Simulation summary

1. anatase TiO2 with 1 Er for Ti and 1 Ta for Ti in 16 formula units, lowest arrangement found, stress-free, space group P1, the ideal anatase cell's axes a ≤ b: DFT (PBEsol) (remark: the same calculation in r2SCAN+rVV10 missed its lab check; the cell is polar, so this may be a frozen ferroelectric's response) soft TO mode frequency for E ∥ a 224 1/cm, soft-mode frequency along the b axis 222 1/cm, soft-mode wavenumber along c 293 1/cm, relative weight of the soft mode in the phonon part of the permittivity (E ∥ a) 0.30, fractional soft-mode contribution to ε_ion along b 0.45, soft-mode fraction of the ionic dielectric constant along c 0.14